First-principles data

According to PBE0-D3(BJ)//ωB97X-D3(BJ), the gas-phase protolysis Co(acac)2 + N2H4 → Co(NH2NH)(acac) + Hacac (Hacac: acetylacetone (enol), acac: acetylacetonate) (remark: the same calculation in ωB97M-V missed its lab check on transition metals' reaction enthalpies; a ground state's spin is unsure) has a ΔH_rxn at 298 K of 135.4 kJ/mol.
At the PBE0-D3(BJ) level, the gas-phase reaction Zn(OiPr)2 + H2O → Zn(OH)(OiPr) + iPrOH (remark: not checked against measurements) shows an enthalpy of reaction at 298 K of 1.5 kJ/mol and a reaction entropy change at 298 K, 1 bar of 42 J/(mol K).
According to ωB97M(2)//PBE0-D3(BJ), the gas-phase reaction Ta(N(CH3)2)5 → Ta(N(CH3)2)4 + N(CH3)2 (remark: not checked against measurements) has an enthalpy of reaction at 298 K of 298.1 kJ/mol.
At the PW6B95-D3(BJ)//ωB97X-D3(BJ) level, the gas-phase abstraction AlCl3 + SiH3 → AlCl2 + SiH3Cl shows a ΔH_rxn at 298 K of 21.7 kJ/mol.
According to ωB97M-V//PBE0-D3(BJ), the gas-phase reaction AlCl2(NHEt) → AlHCl2 + HN=CHMe (remark: not checked against measurements) has an enthalpy of reaction at 298 K of 178.9 kJ/mol, a Gibbs energy change on reaction at 298 K and 1 bar of 131 kJ/mol, a Gibbs energy change on reaction at 500 K and 1 bar of 97 kJ/mol and a Gibbs energy change on reaction at 700 K and 1 bar of 63 kJ/mol.
According to PW6B95-D3(BJ)//ωB97X-D3(BJ), the gas-phase reaction Ru(EtCp)(dmpd) + Si(OH)(NH2)3 → Ru(OSi(NH2)3)(dmpd) + EtCpH (second reactant: a molecular model of a silanol on nitride; surface modeled: silicon nitride; EtCpH: 1-ethylcyclopentadiene, dmpd: 2,4-dimethylpentadienyl) (remark: not checked against measurements; the new group bends back onto the metal, which a surface may not allow) has a ΔH_rxn at 298 K of 160.6 kJ/mol.
According to ωB97M(2)//PBE0-D3(BJ), the gas-phase reaction CoCp(CO)2 + NH3 → Co(NH2)(CO)2 + CpH (remark: not checked against measurements; far from the other functionals; a ground state's spin is unsure) has an enthalpy of reaction at 298 K of 363.2 kJ/mol.
At the ωB97M-V//PBE0-D3(BJ) level, the gas-phase reaction Zr(CH3)2Cp2 → ZrCp2 + C2H6 (remark: not checked against measurements) shows an enthalpy of reaction at 298 K of 172.0 kJ/mol.